C6H6OS4 (space group Cc) by r2SCAN meta-GGA -> r²SCAN energy gap without spin-orbit interaction 2.89 eV